r2SCAN+DMFT at 600 K with J = 0.2 eV and a fixed double counting, paramagnetic, with an assumed rate for phonons run on L21 Co2FeSi, j: 0.2, double counting: fixed, bands: r2scan, kelvin: 600 finished: ρ (paramagnetic, DMFT, T = 600 K) = 82 μΩ cm